Relaxed structures from a DFT study of these cases:
- H2 adsorbed on amorphous MoO3 with 4.1 OH per nm² (a model of molybdenum's native oxide), carrying the product of Ru(dmbd)(CO)3 → Ru(dmbd)(CO)2* + CO
- the reaction Ru(dmbd)(CO)2* + H2 → RuH(dmbd)(CO)2* + H* (with that H on an atom that held the fragment) on amorphous MoO3 with 4.1 OH per nm² (a model of molybdenum's native oxide), carrying the product of Ru(dmbd)(CO)3 → Ru(dmbd)(CO)2* + CO
- the reaction Ru(dmbd)(CO)2* + H2 → RuH(CO)2(dmbd·H)* on amorphous MoO3 with 4.1 OH per nm² (a model of molybdenum's native oxide), carrying the product of Ru(dmbd)(CO)3 → Ru(dmbd)(CO)2* + CO
- the reaction Ru(dmbd)(CO)2* + H2 → Ru(dmbd)(CO)(H2)* + CO on amorphous MoO3 with 4.1 OH per nm² (a model of molybdenum's native oxide), carrying the product of Ru(dmbd)(CO)3 → Ru(dmbd)(CO)2* + CO
- the reaction Ru(dmbd)(CO)2* + H2 → Ru(dmbd)(CO)2(H2) (which leaves the surface) on amorphous MoO3 with 4.1 OH per nm² (a model of molybdenum's native oxide), carrying the product of Ru(dmbd)(CO)3 → Ru(dmbd)(CO)2* + CO

They can include metastable forms and reference structures, such as a clean host or a free molecule. Learned potentials proposed many of the starting structures, and made any amorphous part.

A slab (C8H18Mo24O77Ru, net moment 2 μB), relaxed in r2SCAN+rVV10 with the first 43 atoms held:
128
Lattice="13 0 0 -6.5 11.2583 0 0 0 30" pbc="T T F"
O -2.151 4.494 6
O -0.95 9.185 7.229
O 8.567 1.091 7.396
Mo -2.117 4.834 7.626
O -1.539 6.527 7.747
O 6.435 5.624 7.984
O 9.152 5.327 8.115
O -0.499 4.087 8.322
O 10.257 3.019 8.43
O 5.813 8.746 8.506
O 2.169 2.164 8.592
O 3.189 4.625 8.637
Mo -1.074 8.255 8.609
O 0.763 7.199 8.722
Mo 8.963 1.84 8.828
O 2.924 8.847 8.979
O 7.749 3.328 9.081
Mo 7.602 5.463 9.164
O -2.623 8.65 9.317
O 4.824 2.537 9.488
Mo 2.947 3.269 9.6
O 0.022 9.267 9.84
O 9.829 0.616 9.915
O -0.38 1.605 9.937
O 7.693 7.056 9.885
Mo 1.635 8.255 9.87
Mo -0.291 3.282 9.985
O -5.095 9.765 10.029
O 7.378 1.193 10.089
Mo 6.277 8.704 10.109
O -2.503 11.09 10.23
Mo 6.331 2.698 10.397
O 1.331 3.843 10.587
O 6.424 4.612 10.554
O -1.199 6.78 10.633
O 5.244 7.024 10.683
O 5.21 9.742 10.908
Mo -3.538 9.984 10.949
O 9.081 5.018 10.977
O -1.529 3.874 11.064
O 2.178 7.141 11.236
O 3.85 4.557 11.278
O 2.118 9.838 11.312
O 3.059 2.074 11.475
Mo 9.041 0.252 11.632
O 9.11 2.449 11.687
Mo 4.901 5.767 11.891
O -2.703 8.597 11.983
O 5.975 2.427 12.053
Mo 9.702 4.04 12.259
Mo -1.505 7.234 12.259
O -4.089 10.904 12.349
O 7.167 8.307 12.383
O 10.352 0.19 12.664
O 0.159 7.742 12.766
O 7.592 0.549 12.865
O -2.133 5.743 12.941
O 0.849 1.971 13.014
Mo 2.78 1.665 13.136
O 6.114 5.153 13.051
O 3.887 6.679 13.102
Mo 1.961 7.055 13.201
O 11.117 3.067 13.516
O 4.521 0.729 13.626
O 8.609 4.37 13.614
O 1.454 5.556 13.792
Mo 6.291 1.127 14.01
O 3.269 3.056 13.971
Mo 7.12 8.387 14.12
Mo -0.511 2.213 14.241
O -1.883 8.001 14.464
O 2.16 8.15 14.517
O 6.544 2.755 14.684
O 5.678 9.249 14.695
Mo 6.922 4.716 14.795
O -4.473 9.182 14.816
O 2.123 0.722 14.918
O 11.972 0.691 14.939
O 7.258 6.748 14.853
H 2.811 9.459 15.029
H -2.222 10.713 14.955
O 6.553 0.123 15.339
O 3.289 10.269 15.389
O 0.105 3.194 15.5
H -0.88 4.608 15.843
O 5.433 4.998 15.775
H 2.203 5.115 15.773
O -2.449 10.37 15.844
H 8.572 6.835 15.937
O -1.572 5.254 16.101
Mo -2.436 8.351 16.058
H 4.147 2.989 16.186
O 8.159 4.525 16.272
Mo 4.866 10.368 16.277
Mo -4.381 11.016 16.411
O -3.585 6.86 16.451
C 2.381 4.656 16.738
H 2.314 7.244 16.748
O -6.09 10.627 16.681
H 4.159 2.548 16.849
O 10.343 2.844 16.833
H 2.131 3.605 16.802
Mo 9.907 4.514 16.922
O -1.134 8.099 17.077
H 10.748 1.406 17.206
O 4.853 9.016 17.282
O 10.957 0.442 17.447
O -3.792 9.313 17.43
Ru 4.64 4.269 17.505
O 2.518 0.903 17.6
C 2.423 6.919 17.782
H -4.497 8.755 17.777
C 2.601 5.435 17.852
C 6.125 3.263 18.103
C 5.504 5.764 18.246
H 3.228 7.488 18.243
H 1.491 7.17 18.299
O 6.959 2.62 18.528
H 2.737 2.707 18.523
O 9.85 4.902 18.568
O 6.118 6.633 18.641
C 3.302 3.415 19.116
C 3.065 4.791 19.092
H 3.751 2.999 20.01
H 3.716 6.61 20.098
C 3.313 5.622 20.312
H 2.349 5.774 20.807
H 3.968 5.106 21.013

A slab (C8H16Mo24O77Ru), relaxed in r2SCAN+rVV10 with the first 43 atoms held:
126
Lattice="13 0 0 -6.5 11.2583 0 0 0 30" pbc="T T F"
O -2.151 4.494 6
O -0.95 9.185 7.229
O 8.567 1.091 7.396
Mo -2.117 4.834 7.626
O -1.539 6.527 7.747
O 6.435 5.624 7.984
O 9.152 5.327 8.115
O -0.499 4.087 8.322
O 10.257 3.019 8.43
O 5.813 8.746 8.506
O 2.169 2.164 8.592
O 3.189 4.625 8.637
Mo -1.074 8.255 8.609
O 0.763 7.199 8.722
Mo 8.963 1.84 8.828
O 2.924 8.847 8.979
O 7.749 3.328 9.081
Mo 7.602 5.463 9.164
O -2.623 8.65 9.317
O 4.824 2.537 9.488
Mo 2.947 3.269 9.6
O 0.022 9.267 9.84
O 9.829 0.616 9.915
O -0.38 1.605 9.937
O 7.693 7.056 9.885
Mo 1.635 8.255 9.87
Mo -0.291 3.282 9.985
O -5.095 9.765 10.029
O 7.378 1.193 10.089
Mo 6.277 8.704 10.109
O -2.503 11.09 10.23
Mo 6.331 2.698 10.397
O 1.331 3.843 10.587
O 6.424 4.612 10.554
O -1.199 6.78 10.633
O 5.244 7.024 10.683
O 5.21 9.742 10.908
Mo -3.538 9.984 10.949
O 9.081 5.018 10.977
O -1.529 3.874 11.064
O 2.178 7.141 11.236
O 3.85 4.557 11.278
O 2.118 9.838 11.312
O 3.047 2.051 11.445
Mo 9.033 0.249 11.628
O 9.097 2.454 11.685
Mo 4.909 5.761 11.889
O -2.717 8.584 11.973
O 5.975 2.441 12.054
Mo 9.687 4.036 12.266
Mo -1.511 7.233 12.259
O 7.126 8.294 12.385
O -4.083 10.896 12.351
O 10.338 0.196 12.667
O 7.571 0.542 12.85
O 0.157 7.741 12.761
O -2.141 5.745 12.939
O 0.849 1.986 13.003
Mo 2.774 1.692 13.125
O 6.092 5.132 13.116
O 3.905 6.682 13.076
Mo 1.965 7.107 13.202
O 11.099 3.076 13.5
O 4.536 0.752 13.616
O 8.589 4.379 13.6
O 3.289 3.113 13.867
O 1.498 5.647 13.909
Mo 6.292 1.159 13.997
Mo 7.097 8.389 14.123
Mo -0.515 2.235 14.232
O -1.879 8.033 14.437
O 2.214 8.286 14.421
O 6.568 2.809 14.652
O 5.671 9.246 14.717
Mo 6.885 4.734 14.85
O 7.241 6.729 14.848
O -4.49 9.183 14.784
O 11.993 0.715 14.943
O 2.156 0.785 14.934
H -2.236 10.754 14.931
H 2.86 9.554 15.039
O 6.559 0.179 15.333
O 3.328 10.347 15.436
O 0.106 3.231 15.467
H -0.794 4.681 15.795
O -2.452 10.399 15.819
H 2.428 4.213 15.884
H 8.592 6.852 15.943
O 5.571 4.89 15.985
O -1.514 5.311 16.022
Mo -2.42 8.383 16.037
H 1.968 6.483 16.146
O 8.199 4.572 16.221
Mo 4.903 10.415 16.335
O -3.55 6.873 16.426
Mo -4.359 11.061 16.425
O 10.39 2.877 16.704
O -6.075 10.639 16.663
Mo 9.981 4.548 16.84
C 2.623 4.09 16.941
O -1.107 8.134 17.036
H 10.796 1.451 17.204
C 2.277 6.579 17.181
H 3.087 7.309 17.25
H 2.428 3.105 17.342
O 4.863 9.059 17.329
O -3.769 9.333 17.402
O 11.009 0.504 17.49
O 2.481 0.908 17.649
C 2.639 5.241 17.741
H 1.43 6.986 17.743
C 5.208 2.536 17.785
Ru 4.754 4.387 17.757
H -4.454 8.792 17.809
O 5.482 1.438 17.928
O 9.979 4.893 18.488
C 6.265 4.88 18.79
C 3.187 5.137 19.076
H 2.993 2.966 19.262
H 3.69 7.224 19.376
C 3.572 3.843 19.523
O 7.104 5.181 19.507
C 3.365 6.35 19.938
H 2.406 6.598 20.405
H 4.084 3.782 20.477
H 4.08 6.155 20.737

A slab (C8H16Mo24O77Ru), relaxed in r2SCAN+rVV10 with the first 43 atoms held:
126
Lattice="13 0 0 -6.5 11.2583 0 0 0 30" pbc="T T F"
O -2.151 4.494 6
O -0.95 9.185 7.229
O 8.567 1.091 7.396
Mo -2.117 4.834 7.626
O -1.539 6.527 7.747
O 6.435 5.624 7.984
O 9.152 5.327 8.115
O -0.499 4.087 8.322
O 10.257 3.019 8.43
O 5.813 8.746 8.506
O 2.169 2.164 8.592
O 3.189 4.625 8.637
Mo -1.074 8.255 8.609
O 0.763 7.199 8.722
Mo 8.963 1.84 8.828
O 2.924 8.847 8.979
O 7.749 3.328 9.081
Mo 7.602 5.463 9.164
O -2.623 8.65 9.317
O 4.824 2.537 9.488
Mo 2.947 3.269 9.6
O 0.022 9.267 9.84
O 9.829 0.616 9.915
O -0.38 1.605 9.937
O 7.693 7.056 9.885
Mo 1.635 8.255 9.87
Mo -0.291 3.282 9.985
O -5.095 9.765 10.029
O 7.378 1.193 10.089
Mo 6.277 8.704 10.109
O -2.503 11.09 10.23
Mo 6.331 2.698 10.397
O 1.331 3.843 10.587
O 6.424 4.612 10.554
O -1.199 6.78 10.633
O 5.244 7.024 10.683
O 5.21 9.742 10.908
Mo -3.538 9.984 10.949
O 9.081 5.018 10.977
O -1.529 3.874 11.064
O 2.178 7.141 11.236
O 3.85 4.557 11.278
O 2.118 9.838 11.312
O 3.048 2.064 11.47
Mo 9.03 0.248 11.627
O 9.112 2.459 11.689
Mo 4.9 5.766 11.89
O -2.706 8.589 11.979
O 5.98 2.437 12.053
Mo 9.694 4.041 12.266
Mo -1.507 7.235 12.259
O 7.174 8.284 12.341
O -4.086 10.897 12.348
O 10.344 0.198 12.654
O 0.159 7.755 12.754
O 7.578 0.543 12.859
O -2.143 5.744 12.939
O 0.843 1.976 13.014
Mo 2.772 1.687 13.146
O 6.09 5.142 13.098
O 3.885 6.668 13.089
Mo 1.941 7.043 13.2
O 11.104 3.087 13.526
O 4.537 0.75 13.619
O 8.578 4.378 13.59
O 1.43 5.537 13.755
O 3.265 3.099 13.919
Mo 6.291 1.155 14.003
Mo 7.135 8.366 14.079
Mo -0.515 2.221 14.243
O -1.861 8.013 14.449
O 2.16 8.118 14.525
O 6.545 2.799 14.661
O -4.475 9.189 14.742
O 5.686 9.192 14.651
Mo 6.886 4.736 14.834
O 7.323 6.71 14.817
O 11.972 0.69 14.921
O 2.15 0.751 14.936
H 2.844 9.456 15.005
H -2.224 10.718 14.956
O 6.551 0.163 15.334
O 3.324 10.279 15.319
O 0.121 3.181 15.502
O -2.451 10.365 15.839
H -0.801 4.582 15.906
O 5.584 5.003 15.946
H 8.636 6.806 15.905
H 1.855 5.106 16.034
Mo -2.401 8.346 16.054
O 8.215 4.514 16.203
O -1.495 5.234 16.151
Mo 4.878 10.351 16.264
O -3.518 6.824 16.411
Mo -4.386 11 16.412
H 2.392 6.707 16.585
O 6.89 10.573 16.627
O 10.373 2.824 16.817
H 3.062 3.285 16.803
Mo 9.952 4.497 16.906
C 1.981 5.747 16.902
O -1.089 8.098 17.056
H 10.746 1.371 17.213
O 4.804 8.967 17.218
H 0.986 5.959 17.312
O 10.946 0.403 17.444
O -3.796 9.264 17.374
O 2.446 0.82 17.655
C 3.27 3.76 17.755
H -4.473 8.705 17.777
C 2.809 5.07 17.944
Ru 5.065 5.187 17.92
C 6.349 6.531 18.276
H 2.832 7.816 18.37
O 9.845 4.875 18.547
O 7.129 7.333 18.533
H 3.459 3.083 18.576
C 6.181 3.783 18.567
O 6.799 2.956 19.049
C 3.316 5.822 19.075
C 2.939 7.253 19.294
H 1.973 7.279 19.81
C 4.224 5.159 19.945
H 3.669 7.756 19.927
H 4.078 4.12 20.214
H 4.704 5.758 20.709

A slab (C8H18Mo24O77Ru), relaxed in r2SCAN+rVV10 with the first 43 atoms held:
128
Lattice="13 0 0 -6.5 11.2583 0 0 0 30" pbc="T T F"
O -2.151 4.494 6
O -0.95 9.185 7.229
O 8.567 1.091 7.396
Mo -2.117 4.834 7.626
O -1.539 6.527 7.747
O 6.435 5.624 7.984
O 9.152 5.327 8.115
O -0.499 4.087 8.322
O 10.257 3.019 8.43
O 5.813 8.746 8.506
O 2.169 2.164 8.592
O 3.189 4.625 8.637
Mo -1.074 8.255 8.609
O 0.763 7.199 8.722
Mo 8.963 1.84 8.828
O 2.924 8.847 8.979
O 7.749 3.328 9.081
Mo 7.602 5.463 9.164
O -2.623 8.65 9.317
O 4.824 2.537 9.488
Mo 2.947 3.269 9.6
O 0.022 9.267 9.84
O 9.829 0.616 9.915
O -0.38 1.605 9.937
O 7.693 7.056 9.885
Mo 1.635 8.255 9.87
Mo -0.291 3.282 9.985
O -5.095 9.765 10.029
O 7.378 1.193 10.089
Mo 6.277 8.704 10.109
O -2.503 11.09 10.23
Mo 6.331 2.698 10.397
O 1.331 3.843 10.587
O 6.424 4.612 10.554
O -1.199 6.78 10.633
O 5.244 7.024 10.683
O 5.21 9.742 10.908
Mo -3.538 9.984 10.949
O 9.081 5.018 10.977
O -1.529 3.874 11.064
O 2.178 7.141 11.236
O 3.85 4.557 11.278
O 2.118 9.838 11.312
O 3.059 2.074 11.493
Mo 9.042 0.257 11.633
O 9.1 2.437 11.715
Mo 4.911 5.762 11.875
O 5.958 2.424 12.047
O -2.705 8.599 11.977
Mo 9.717 4.043 12.256
Mo -1.503 7.236 12.26
O -4.093 10.91 12.346
O 7.077 8.239 12.399
O 10.342 0.19 12.677
O 7.551 0.511 12.846
O 0.163 7.718 12.782
O -2.143 5.754 12.942
O 0.876 2.029 13.047
O 6.109 5.113 13.069
O 3.919 6.68 13.083
Mo 2.784 1.668 13.158
Mo 1.975 7.047 13.207
O 11.124 3.103 13.517
O 4.52 0.683 13.632
O 8.603 4.373 13.628
O 1.503 5.542 13.803
Mo 6.285 1.074 14.014
O 3.354 3.044 13.977
Mo 7.03 8.341 14.136
Mo -0.505 2.259 14.261
O -1.898 8.011 14.447
O 2.182 8.149 14.508
O 6.644 2.747 14.605
Mo 6.979 4.628 14.721
O 5.624 9.255 14.714
O -4.533 9.107 14.789
O 2.118 0.728 14.932
O 11.962 0.737 14.929
O 7.11 6.694 14.878
H 2.811 9.499 15.024
H -2.281 10.705 14.952
H 4.495 4.182 15.214
O 6.58 0.138 15.374
O 3.27 10.323 15.363
O 0.07 3.236 15.543
O 5.168 4.766 15.606
O -2.502 10.345 15.837
H -0.908 4.604 15.892
H 8.469 6.824 15.936
Mo -2.503 8.335 16.028
O -1.613 5.263 16.09
H 1.29 5.659 16.154
O 7.983 4.589 16.291
Mo 4.833 10.413 16.29
O -3.639 6.796 16.353
Mo -4.419 11.014 16.433
O 10.174 2.9 16.7
H 2.302 3.607 16.669
O 6.854 10.638 16.668
Mo 9.83 4.575 16.869
H 4.128 6.583 16.927
H 1.72 7.155 17
C 1.444 6.112 17.131
O -1.226 8.067 17.07
H 10.666 1.445 17.153
O 4.761 9.093 17.321
O 10.903 0.512 17.432
O -3.876 9.259 17.386
O 2.463 0.853 17.647
C 2.711 3.995 17.595
Ru 4.678 5.239 17.618
H 0.484 6.09 17.657
H -4.588 8.715 17.746
C 2.429 5.32 17.926
C 6.101 6.409 17.919
C 5.657 3.535 18.068
O 6.927 7.175 18.145
O 6.259 2.597 18.276
H 2.965 3.249 18.333
O 9.841 4.892 18.523
H 2.814 8.015 18.549
C 3.18 5.932 19.019
C 2.984 7.365 19.402
C 4.087 5.109 19.727
H 3.857 4.072 19.931
H 3.849 7.738 19.949
H 2.113 7.433 20.062
H 4.725 5.586 20.461

A slab (C8H18Mo24O77Ru, net moment 2 μB), relaxed in r2SCAN+rVV10 with the first 43 atoms held:
128
Lattice="13 0 0 -6.5 11.2583 0 0 0 30" pbc="T T F"
O -2.151 4.494 6
O -0.95 9.185 7.229
O 8.567 1.091 7.396
Mo -2.117 4.834 7.626
O -1.539 6.527 7.747
O 6.435 5.624 7.984
O 9.152 5.327 8.115
O -0.499 4.087 8.322
O 10.257 3.019 8.43
O 5.813 8.746 8.506
O 2.169 2.164 8.592
O 3.189 4.625 8.637
Mo -1.074 8.255 8.609
O 0.763 7.199 8.722
Mo 8.963 1.84 8.828
O 2.924 8.847 8.979
O 7.749 3.328 9.081
Mo 7.602 5.463 9.164
O -2.623 8.65 9.317
O 4.824 2.537 9.488
Mo 2.947 3.269 9.6
O 0.022 9.267 9.84
O 9.829 0.616 9.915
O -0.38 1.605 9.937
O 7.693 7.056 9.885
Mo 1.635 8.255 9.87
Mo -0.291 3.282 9.985
O -5.095 9.765 10.029
O 7.378 1.193 10.089
Mo 6.277 8.704 10.109
O -2.503 11.09 10.23
Mo 6.331 2.698 10.397
O 1.331 3.843 10.587
O 6.424 4.612 10.554
O -1.199 6.78 10.633
O 5.244 7.024 10.683
O 5.21 9.742 10.908
Mo -3.538 9.984 10.949
O 9.081 5.018 10.977
O -1.529 3.874 11.064
O 2.178 7.141 11.236
O 3.85 4.557 11.278
O 2.118 9.838 11.312
O 3.059 2.073 11.489
Mo 9.039 0.248 11.625
O 9.106 2.45 11.712
Mo 4.908 5.761 11.877
O -2.699 8.603 11.975
O 5.971 2.428 12.051
Mo 9.716 4.043 12.261
Mo -1.499 7.235 12.26
O -4.089 10.912 12.346
O 7.084 8.245 12.4
O 10.338 0.189 12.668
O 7.552 0.507 12.837
O 0.161 7.72 12.774
O -2.133 5.743 12.936
O 0.875 2.035 13.035
O 6.069 5.114 13.094
O 3.908 6.696 13.09
Mo 2.776 1.673 13.155
Mo 1.988 7.05 13.216
O 11.126 3.094 13.509
O 4.537 0.696 13.62
O 8.622 4.376 13.633
O 1.494 5.551 13.815
Mo 6.29 1.085 14.003
O 3.346 3.05 13.968
Mo 7.032 8.342 14.137
Mo -0.504 2.256 14.258
O -1.907 8.005 14.447
O 2.16 8.169 14.51
O 6.631 2.744 14.632
Mo 6.971 4.638 14.735
O 5.623 9.246 14.713
O -4.539 9.116 14.791
O 2.123 0.731 14.921
O 11.967 0.727 14.916
O 7.121 6.692 14.88
H -2.276 10.7 14.943
H 2.802 9.504 15.028
H 4.459 4.287 15.211
O 6.576 0.12 15.344
O 3.27 10.327 15.36
O 0.072 3.228 15.541
O 5.172 4.768 15.66
O -2.498 10.348 15.83
H -0.919 4.617 15.879
H 8.474 6.836 15.975
Mo -2.493 8.338 16.034
O -1.632 5.267 16.066
H 1.303 5.639 16.185
O 7.993 4.626 16.326
Mo 4.831 10.421 16.289
O -3.632 6.815 16.384
Mo -4.417 11.017 16.426
O 10.173 2.89 16.695
H 2.311 3.592 16.723
O -6.143 10.643 16.66
Mo 9.827 4.567 16.876
H 4.136 6.573 16.97
H 1.729 7.142 17.02
H 10.659 1.459 17.146
O -1.205 8.079 17.065
C 1.453 6.101 17.159
O 4.763 9.101 17.32
O 10.906 0.523 17.424
O -3.865 9.273 17.388
O 2.462 0.86 17.637
C 2.717 3.988 17.648
Ru 4.683 5.232 17.668
H 0.49 6.083 17.68
H -4.571 8.727 17.757
C 2.433 5.316 17.967
C 6.105 6.406 17.962
C 5.667 3.53 18.112
O 6.927 7.18 18.176
O 6.275 2.593 18.304
H 2.969 3.247 18.391
O 9.864 4.88 18.531
H 2.808 8.012 18.573
C 3.181 5.934 19.059
C 2.985 7.371 19.431
C 4.084 5.116 19.777
H 3.854 4.079 19.985
H 3.854 7.75 19.968
H 2.12 7.444 20.098
H 4.72 5.598 20.51

A slab (C8H18Mo24O77Ru), relaxed in r2SCAN+rVV10 with the first 43 atoms held:
128
Lattice="13 0 0 -6.5 11.2583 0 0 0 30" pbc="T T F"
O -2.151 4.494 6
O -0.95 9.185 7.229
O 8.567 1.091 7.396
Mo -2.117 4.834 7.626
O -1.539 6.527 7.747
O 6.435 5.624 7.984
O 9.152 5.327 8.115
O -0.499 4.087 8.322
O 10.257 3.019 8.43
O 5.813 8.746 8.506
O 2.169 2.164 8.592
O 3.189 4.625 8.637
Mo -1.074 8.255 8.609
O 0.763 7.199 8.722
Mo 8.963 1.84 8.828
O 2.924 8.847 8.979
O 7.749 3.328 9.081
Mo 7.602 5.463 9.164
O -2.623 8.65 9.317
O 4.824 2.537 9.488
Mo 2.947 3.269 9.6
O 0.022 9.267 9.84
O 9.829 0.616 9.915
O -0.38 1.605 9.937
O 7.693 7.056 9.885
Mo 1.635 8.255 9.87
Mo -0.291 3.282 9.985
O -5.095 9.765 10.029
O 7.378 1.193 10.089
Mo 6.277 8.704 10.109
O -2.503 11.09 10.23
Mo 6.331 2.698 10.397
O 1.331 3.843 10.587
O 6.424 4.612 10.554
O -1.199 6.78 10.633
O 5.244 7.024 10.683
O 5.21 9.742 10.908
Mo -3.538 9.984 10.949
O 9.081 5.018 10.977
O -1.529 3.874 11.064
O 2.178 7.141 11.236
O 3.85 4.557 11.278
O 2.118 9.838 11.312
O 3.051 2.061 11.463
Mo 9.039 0.244 11.628
O 9.113 2.459 11.7
Mo 4.897 5.768 11.894
O -2.721 8.579 11.977
O 5.981 2.435 12.053
Mo 9.694 4.045 12.268
Mo -1.51 7.236 12.258
O -4.082 10.896 12.349
O 7.127 8.291 12.39
O 10.343 0.188 12.668
O 0.154 7.771 12.743
O 7.579 0.53 12.845
O -2.133 5.74 12.937
O 0.853 1.978 13.018
Mo 2.785 1.694 13.143
O 6.087 5.144 13.099
O 3.881 6.675 13.093
Mo 1.938 7.075 13.199
O 11.111 3.088 13.519
O 4.545 0.753 13.615
O 8.587 4.395 13.597
O 1.429 5.583 13.797
O 3.277 3.113 13.903
Mo 6.303 1.143 13.997
Mo 7.106 8.374 14.127
Mo -0.506 2.236 14.243
O -1.863 8.007 14.441
O 2.157 8.187 14.491
O 6.598 2.775 14.649
O 5.691 9.231 14.735
Mo 6.88 4.728 14.844
O -4.477 9.172 14.768
O 11.987 0.711 14.941
O 2.182 0.765 14.935
O 7.261 6.712 14.87
H -2.209 10.711 14.933
H 2.876 9.482 15.069
O 6.563 0.139 15.32
O 0.13 3.212 15.49
O 3.343 10.277 15.456
H 4.068 6.873 15.634
H -0.817 4.629 15.83
O -2.43 10.36 15.819
O 5.555 4.902 15.934
H 8.603 6.825 15.935
Mo -2.404 8.347 16.044
H 1.677 5.155 16.093
O -1.515 5.276 16.071
O 8.205 4.525 16.222
H 4.284 7.289 16.214
Mo 4.921 10.432 16.347
O -3.535 6.835 16.412
Mo -4.336 11.033 16.423
H 1.927 6.788 16.748
O -6.064 10.654 16.662
O 10.398 2.863 16.759
H 2.873 3.327 16.907
Mo 9.957 4.532 16.874
C 1.718 5.751 17.001
O -1.092 8.093 17.046
H 10.777 1.482 17.204
H 0.716 5.734 17.447
O 4.915 9.105 17.385
O -3.772 9.287 17.383
O 10.996 0.521 17.478
O 2.541 0.857 17.65
C 3.131 3.842 17.826
H -4.46 8.738 17.782
Ru 4.958 5.228 17.891
C 2.665 5.157 17.987
C 6.305 6.523 18.21
H 2.804 7.932 18.254
O 9.903 4.896 18.521
O 7.132 7.276 18.461
C 6.016 3.805 18.584
H 3.349 3.194 18.664
C 3.233 5.959 19.048
O 6.596 2.974 19.105
C 2.887 7.407 19.202
H 1.915 7.48 19.702
H 3.623 7.921 19.818
C 4.159 5.329 19.924
H 4.001 4.31 20.255
H 4.671 5.959 20.64

A slab (C8H16Mo24O77Ru), relaxed in r2SCAN+rVV10 with the first 43 atoms held:
126
Lattice="13 0 0 -6.5 11.2583 0 0 0 30" pbc="T T F"
O -2.151 4.494 6
O -0.95 9.185 7.229
O 8.567 1.091 7.396
Mo -2.117 4.834 7.626
O -1.539 6.527 7.747
O 6.435 5.624 7.984
O 9.152 5.327 8.115
O -0.499 4.087 8.322
O 10.257 3.019 8.43
O 5.813 8.746 8.506
O 2.169 2.164 8.592
O 3.189 4.625 8.637
Mo -1.074 8.255 8.609
O 0.763 7.199 8.722
Mo 8.963 1.84 8.828
O 2.924 8.847 8.979
O 7.749 3.328 9.081
Mo 7.602 5.463 9.164
O -2.623 8.65 9.317
O 4.824 2.537 9.488
Mo 2.947 3.269 9.6
O 0.022 9.267 9.84
O 9.829 0.616 9.915
O -0.38 1.605 9.937
O 7.693 7.056 9.885
Mo 1.635 8.255 9.87
Mo -0.291 3.282 9.985
O -5.095 9.765 10.029
O 7.378 1.193 10.089
Mo 6.277 8.704 10.109
O -2.503 11.09 10.23
Mo 6.331 2.698 10.397
O 1.331 3.843 10.587
O 6.424 4.612 10.554
O -1.199 6.78 10.633
O 5.244 7.024 10.683
O 5.21 9.742 10.908
Mo -3.538 9.984 10.949
O 9.081 5.018 10.977
O -1.529 3.874 11.064
O 2.178 7.141 11.236
O 3.85 4.557 11.278
O 2.118 9.838 11.312
O 3.046 2.049 11.442
Mo 9.034 0.25 11.629
O 9.095 2.452 11.686
Mo 4.909 5.761 11.89
O -2.723 8.579 11.971
O 5.973 2.441 12.054
Mo 9.688 4.035 12.265
Mo -1.514 7.233 12.258
O 7.112 8.288 12.392
O -4.083 10.895 12.351
O 10.336 0.196 12.672
O 7.566 0.54 12.846
O 0.155 7.743 12.761
O -2.142 5.745 12.939
O 0.849 1.989 13.001
Mo 2.771 1.693 13.123
O 6.086 5.127 13.127
O 3.906 6.684 13.072
Mo 1.961 7.118 13.199
O 11.099 3.08 13.5
O 4.536 0.75 13.616
O 8.593 4.382 13.599
O 3.293 3.112 13.862
O 1.507 5.662 13.921
Mo 6.291 1.156 13.996
Mo 7.087 8.389 14.13
Mo -0.513 2.243 14.233
O -1.88 8.038 14.429
O 2.222 8.308 14.405
O 6.579 2.81 14.646
O 5.666 9.257 14.725
O -4.492 9.177 14.785
O 11.994 0.727 14.949
O 2.155 0.787 14.931
Mo 6.893 4.723 14.851
O 7.22 6.733 14.857
H -2.241 10.761 14.923
H 2.862 9.566 15.042
O 6.566 0.183 15.334
O 3.327 10.356 15.449
O 0.11 3.243 15.464
H -0.778 4.699 15.791
O -2.453 10.404 15.812
H 2.482 4.248 15.866
H 8.586 6.858 15.941
O 5.583 4.867 16.003
O -1.499 5.329 16.016
Mo -2.422 8.39 16.028
H 2.43 6.567 16.091
O 8.2 4.584 16.211
Mo 4.905 10.422 16.342
O -3.551 6.875 16.413
Mo -4.359 11.065 16.424
O 10.393 2.899 16.693
O -6.074 10.643 16.664
Mo 9.994 4.57 16.83
C 2.654 4.104 16.925
O -1.11 8.138 17.028
H 10.806 1.46 17.205
C 2.395 6.596 17.175
H 2.394 3.128 17.311
O 4.868 9.074 17.346
O -3.767 9.337 17.399
O 11.015 0.517 17.496
H 1.369 6.87 17.452
H 3.056 7.383 17.533
O 2.478 0.914 17.646
C 2.7 5.249 17.739
C 5.2 2.469 17.769
Ru 4.773 4.325 17.751
H -4.451 8.798 17.811
O 5.461 1.368 17.918
O 9.997 4.913 18.477
C 6.279 4.77 18.815
C 3.222 5.102 19.079
H 2.954 2.933 19.214
C 3.562 3.784 19.498
H 3.822 7.153 19.463
O 7.111 5.034 19.556
C 3.428 6.281 19.983
H 2.466 6.566 20.421
H 4.062 3.684 20.454
H 4.101 6.024 20.8
